Calculations on BiIn4P3 [P-43m] with BLYP yield an E_mix (ref. InP and InBi, both F-43m) of 66.90 meV atom⁻¹.
With LDA, we obtain for Bi3In8P5 [I-4m2] (remark: doubtful: it includes the strain energy of another functional's geometry) an E_mix (ref. InP and InBi, both F-43m) of 76.95 meV atom⁻¹.